crystal  symmetry  functional  mean atomic volume [Å3/atom]
DyPt2Al  P63/mmc  r2SCAN  18.5
Cu3 Gd2 Li15  P4/mmm  PBE  19.7